Computed values

formula  method  remark  calculated optical band gap (Tauc) [eV]
non-crystalline Ge0.47S0.3Sb0.23  r2SCAN with HSE06's shift  a learned potential made the glass; this method failed a lab check: Tauc gap, between like materials  0.398